Task: estimate the LAK on r²SCAN geometries result for an In atom (bonded to 5 O; to 6 O without the defect; 2.66 Å from the defect) at an O vacancy (charge 0; the missing O was bonded to 1 In and 2 Ga; nearest metals Ga at 1.6 Å, Ga at 1.6 Å, In at 2.7 Å, Ga at 3.2 Å and Zn at 3.3 Å) in amorphous In-Ga-Zn oxide (In:Ga:Zn = 2:1:2) (remark: such values missed their lab check, which had only other elements; a learned potential made the glass).
Answer: C_Q(¹¹⁵In) 280 MHz

Task: estimate the r²SCAN result for an In atom (bonded to 6 O; 3.35 Å from the defect) at an O vacancy holding one H (charge +1; as H on metal; the missing O was bonded to 2 In, 1 Ga and 1 Zn; nearest metals Ga at 1.9 Å, In at 2.4 Å, In at 2.5 Å, Zn at 2.6 Å and In at 3.4 Å) in amorphous In-Ga-Zn oxide (In:Ga:Zn = 3:1:1) (remark: such values missed their lab check, which had only other elements; a learned potential made the glass).
Answer: C_Q(¹¹⁵In) 243 MHz and quadrupolar asymmetry parameter ηQ 0.12

Q: What does HSE06 on r²SCAN geometries give for an In atom (bonded to 6 O; 3.58 Å from the defect) at an O vacancy (charge +2; the missing O was bonded to 1 In, 1 Ga and 1 Zn; nearest metals Zn at 1.7 Å, In at 2.1 Å, Ga at 2.9 Å, Zn at 3.2 Å and Zn at 3.5 Å) in InGaZnO4 (amorphous, quench rate = 270 K/ps) (remark: such values missed their lab check, which had only other elements; a learned potential made the glass; includes a lasting rearrangement of the glass)?
A: The C_Q(¹¹⁵In) is 187 MHz.

Q: What does r²SCAN give for an In atom (bonded to 5 O; to 6 O without the defect; 2.81 Å from the defect) at interstitial H (charge +1; as a hydroxyl; nearest metals Ga at 2.4 Å, In at 2.4 Å, Ga at 2.6 Å, Ga at 2.6 Å and In at 2.8 Å) in amorphous oxide of In and Ga in the atomic ratio 2:1 (remark: such values missed their lab check, which had only other elements; a learned potential made the glass; includes a lasting rearrangement of the glass)?
A: The C_Q(¹¹⁵In) is -254 MHz and the quadrupolar asymmetry parameter ηQ is 0.46.

Task: estimate the HSE06 on r²SCAN geometries result for an In atom (bonded to 5 O at 2.09 to 2.22 Å) in amorphous oxide with a metal composition of In:Ga:Zn = 2:2:1 (quenched structure 1, no defects) (remark: such values missed their lab check, which had only other elements; a learned potential made the glass).
Answer: C_Q(¹¹⁵In) -169 MHz

Q: What does r²SCAN with semicore states give for an In atom (bonded to 5 O at 2.08 to 2.21 Å) in amorphous oxide with a metal composition of In:Ga:Zn = 10:1:1 (quenched structure 1, no defects) (remark: such values missed their lab check, which had only other elements; a learned potential made the glass)?
A: The C_Q(¹¹⁵In) is -226 MHz.

Task: estimate the r²SCAN result for an In atom (bonded to 6 O; 3.54 Å from the defect) at interstitial H (charge +1; as a hydroxyl; nearest metals Zn at 2.4 Å, In at 2.5 Å, In at 2.6 Å, In at 2.7 Å and In at 2.7 Å) in amorphous oxide with a metal composition of In:Ga:Zn = 4:1:1 (remark: such values missed their lab check, which had only other elements; a learned potential made the glass; the sign means little, as η is near 1).
Answer: C_Q(¹¹⁵In) -78 MHz and quadrupolar asymmetry parameter ηQ 0.99

Task: estimate the HSE06 on r²SCAN geometries result for an In atom (bonded to 6 O; to 5 O without the defect; 3.90 Å from the defect) at an O vacancy (charge 0; the missing O was bonded to 1 In and 3 Zn; nearest metals Zn at 1.8 Å, Zn at 1.8 Å, Zn at 1.8 Å, In at 2.2 Å and Zn at 3.1 Å) in amorphous In-Zn oxide (In:Zn = 1:3) (remark: such values missed their lab check, which had only other elements; a learned potential made the glass; includes a lasting rearrangement of the glass).
Answer: C_Q(¹¹⁵In) -240 MHz

Task: estimate the LAK on r²SCAN geometries result for an In atom (bonded to 6 O; 2.63 Å from the defect) at interstitial H (charge -1; as a hydroxyl; nearest metals In at 2.6 Å, Zn at 2.6 Å, In at 2.6 Å, In at 2.6 Å and Zn at 2.7 Å) in amorphous oxide with a metal composition of In:Ga:Zn = 2:1:1 (remark: such values missed their lab check, which had only other elements; a learned potential made the glass; it may ionize in a larger cell; metals trap two of the electrons, and in HSE06 such forms are almost never as stable as charge +1).
Answer: C_Q(¹¹⁵In) -222 MHz

Task: estimate the HSE06 on r²SCAN geometries result for an In atom (bonded to 6 O at 2.03 to 2.33 Å) in amorphous oxide of In and Ga in the atomic ratio 3:1 (quenched structure 1, no defects) (remark: such values missed their lab check, which had only other elements; a learned potential made the glass).
Answer: C_Q(¹¹⁵In) 208 MHz

Task: estimate the LAK on r²SCAN geometries result for an In atom (bonded to 6 O; 3.65 Å from the defect) at interstitial H (charge -1; as a hydroxyl; nearest metals Zn at 2.4 Å, In at 2.6 Å, Zn at 2.6 Å, In at 2.7 Å and Zn at 2.9 Å) in amorphous oxide with a metal composition of In:Ga:Zn = 5:1:3 (remark: such values missed their lab check, which had only other elements; a learned potential made the glass; it may ionize in a larger cell; metals trap two of the electrons, and in HSE06 such forms are almost never as stable as charge +1; includes a lasting rearrangement of the glass).
Answer: C_Q(¹¹⁵In) -180 MHz

Q: What does HSE06 on r²SCAN geometries give for an In atom (bonded to 6 O; to 5 O without the defect; 2.79 Å from the defect) at interstitial H (charge -1; as a hydroxyl; nearest metals In at 2.5 Å, In at 2.5 Å, In at 2.6 Å, In at 2.8 Å and In at 2.8 Å) in amorphous In2O3 (remark: such values missed their lab check, which had only other elements; a learned potential made the glass; it may ionize in a larger cell; metals trap two of the electrons, and in HSE06 such forms are almost never as stable as charge +1; includes a lasting rearrangement of the glass)?
A: The C_Q(¹¹⁵In) is 362 MHz.